Computed values

Calculations on N on O's site next to N on O's site in HfO2 in Pca21 (charge +1, spin 1/2, on the O site with 3 Hf at a mean 2.10 Å and the O site with 3 Hf at a mean 2.10 Å, about C1 symmetry, nucleus: Hf with 6 O at 2.10 to 2.31 Å and 1 N at 2.17 Å, 3.04 Å from the atom with the most spin) with PBEsol on HSE06 geometries (remark: the electron may be partly the host's own; the isotropic part lacks core polarization) yield an isotropic ¹⁷⁷Hf hyperfine coupling a of 85.7 MHz and an axial ¹⁷⁷Hf hyperfine coupling b (A∥ = a + 2b) of 7.55 MHz.